Simulation summary

According to SCAN+rVV10, a (110)-oriented tetragonal CdSnSb₂ surface (I4̄2d) (film 18.4 angstroms in thickness) has an E_vac − E_VBM of 4.65 eV.